Computed values

Task: estimate the r²SCAN result for ZnGe(SO4)3 (space group R3c, rhombohedral).
Answer: theoretical density 3.33 g/cm3, ΔE vs. competing phases 3 meV atom⁻¹ and cohesive energy 4.29 eV/atom